Simulation summary

- trigonal Y3SbTe2 (P-3m1): HSE06 hybrid DFT theoretical band gap Eg 0.00 eV
- monoclinic sodium ruthenium oxide Na5RuO5 (C2/m): HSE06 hybrid DFT theoretical band gap Eg 1.51 eV